Simulation summary

compound & space group & theory & hole density-of-states effective mass [m_e] & effective density of states in the valence band at room temperature [cm^-3] & energy offset between the first and second valence bands [eV] \\
\hline
triclinic Pd$_{2}$OF$_{2}$ & P1 & r²SCAN & 6.5 & 4.2e+20 & 0.23 \\
monoclinic Pa$_{2}$SCl$_{8}$ & C2/m & r2SCAN+rVV10 & 9.9 & 7.9e+20 & 0.22 \\